DFT results

Compound & Symmetry & Case & Theory & Remark & Surface energy [J/m²] \\
\hline
FeIrGa (10-10) & P-62m & 16.4 Å thin film & optPBE-vdW & doubtful: it includes the strain energy of another functional's geometry & 1.82 \\
BaMgAuGa$_2$ (100) & Imm2 & 11.1 Å thin film & HSE06 & doubtful: it includes the strain energy of another functional's geometry & 0.87 \\